r²SCAN run on chalcopyrite magnesium silicon phosphide, gallium on the magnesium site (GaMg), 1 in every 16 substituted finished: length of lattice vector a = 5.710 angstrom, c-axis lattice parameter = 10.18 angstrom, mean dopant-site bond length (CN = 4) = 2.455 angstrom, change in average atomic volume = -0.502 %
HSE06 run on monoclinic In3Ga2P2As3 (010) (#8), 8.2 Å thick film finished: surface energy per unit area = 0.59 J/m2
BLYP run on Mn3Rh, (111) film, ≈8 Å thick, Mn → Ir substitution at the outermost Mn sites finished: work function = 4.70 eV
SevenNet-0 (machine-learned potential) run on Hf2InC (R3m), (11-20) surface, 6.6 Å film finished: surface energy per unit area = 1.76 J/m2
SevenNet-0 (machine-learned potential) run on trigonal LaYSn2Sb2O12 (#157) finished: isotropic shear modulus μ (Hill approximation) = 46.04 GPa, VRH-averaged elastic modulus E = 121.3 GPa, maximum phonon frequency at Γ (simulation cell) = 630.9 1/cm, energy of mixing ΔE_mix (reference states: LaSnSbO6 and YSnSbO6, both in space group P-31m) = -0.927 meV/atom, Poisson's ratio from the Hill-averaged bulk and shear moduli = 0.317, aggregate compressional wave velocity VP = 5.453 km/s
GGA-PBEsol run on monoclinic GaAlB2P4 (010) (#8), 5.2 Å thick film finished: work function = 5.45 eV
GGA-PBEsol run on orthorhombic Sc5Si2Sb (#69) finished: density of electronic states g(E) within roughly 0.4 eV on either side of the Fermi level = 1.216 states/eV per atom
GGA-PBEsol run on monoclinic Sr5N2SeS (#8) finished: formation energy = -1.24 eV per atom
vdW-DF3-opt1 run on tetragonal RhPd2Cu5 (#139), neutral rhodium-on-palladium antisite (RhPd), vs. pure elements, 32 atoms/cell (remark: doubtful: it includes the strain energy of another functional's geometry) finished: energy of formation = 0.58 eV
r²SCAN run on orthorhombic Sc4SnGeO4 (#65) finished: crystal density = 4.361 g cm⁻³, average nearest-neighbor distance = 2.320 angstrom, length of lattice vector a = 5.038 angstrom, b = 13.06 angstrom, c-axis lattice parameter = 5.038 angstrom, Sn–neighbour distance averaged over the 20 closest atoms = 3.546 angstrom
r2SCAN+D3(BJ) run on tetragonal BaH5O3Br (#129), fluorine on the oxygen site (FO) (1-fold site), 1 in every 12 substituted finished: substitution energy E_sub = 1.79 eV
r2SCAN+D3(BJ) run on IrBiO4 (P21/c), (001) surface, 11.0 Å film finished: work function = 5.29 eV
PBEsol+SOC run on Cm3CdO4 (R-3m), neutral Cd vacancy, 32-atom cell finished: net spin magnetisation per cell = 0.221 μ_B, highest spin moment of any atom = 6.378 μ_B, largest orbital moment magnitude on any atom = 0.137 μ_B
GGA-PBEsol run on orthorhombic Cu2ZnSiSe2Te2 (#42), neutral tellurium-on-silicon antisite (TeSi), 32-atom supercell finished: calculated E_gap (HOMO-LUMO) = 0.037 eV
HSE06 run on orthorhombic TiNiP (#62), aluminum on the nickel site (AlNi), 1 in every 8 substituted finished: substitution energy E_sub = 1.57 eV
GGA-PBEsol run on A15 niobium-germanium (#223), manganese on the niobium site (MnNb), 1 in every 24 substituted finished: density of electronic states g(E) within roughly 0.4 eV on either side of the Fermi level = 1.051 states/eV per atom, spin polarization near the Fermi level = -2.22 %, net spin magnetisation per cell = 0.420 μ_B, highest spin moment of any atom = 0.618 μ_B